## YSc<sub>2</sub>Cu<sub>3</sub> in P4/mmm
r²SCAN results
electron occupation of the 4d subshell per yttrium atom: 2.3
E<sub>F</sub>-referenced center of mass of the occupied Y 4d partial DOS: -2.02 eV
electron occupation of the 3d subshell per scandium atom: 1.9
E<sub>F</sub>-referenced center of mass of the occupied Sc 3d partial DOS: -1.90 eV
electron occupation of the 3d subshell per copper atom: 9.7
E<sub>F</sub>-referenced center of mass of the occupied Cu 3d partial DOS: -3.32 eV

## Cs2CaMgSb2 in P-4m2, 121Sb Mössbauer spectrum
r2SCAN+rVV10 results
Sb isomer shift relative to InSb: 1.12 mm/s
Sb quadrupole interaction eQV_zz: 7.53 mm/s
zz component of the Sb electric-field-gradient tensor in its principal axis system: -17.2 ×10²¹ V/m²
(V<sub>xx</sub> − V<sub>yy</sub>)/V<sub>zz</sub> at the Sb site: 0.70

## Ba2AuZnSn2 in P-6m2, #187
r²SCAN results
absorption cross section per particle volume (C<sub>abs</sub>/V) for a small sphere immersed in water, 400 to 700 nm: 20 μm²/μm³
absorption cross section per particle volume (C<sub>abs</sub>/V) for a small sphere immersed in water, 700 to 1350 nm: 5.9 μm²/μm³

## La2CuIn in P4/mmm
r²SCAN results
G: 19.8 GPa
Young modulus: 52.7 GPa
Poisson's ratio: 0.33
volumetric mass density: 6.89 g/cm^3
bulk modulus −V(∂P/∂V): 51.6 GPa
universal elastic anisotropy index: 0.83